Calculations on Co (Fm-3m) with PBEsol+DMFT yield a long-time d-shell moment in the paramagnet (maximum over sites) of 0.735 μ_B and a largest equal-time local magnetic moment of any d shell of 1.613 μ_B.
With mBEEF, we obtain for a (110)-oriented surface of L10 PdCd (10.6 Å film) a work function Φ of 4.24 eV.
With revTPSS, we obtain for a (11$\bar{2}$0)-oriented surface of rhombohedral AgBr$_{3}$ (R$\bar{3}$m) (12.5 Å film) an electron affinity of 5.57 eV.
Calculations on a (100)-oriented surface of tetragonal Ni$_{5}$Ga$_{2}$Sb (I4/mmm) (9.3 Å film) with PBEsol yield a surface energy of 1.62 J m⁻².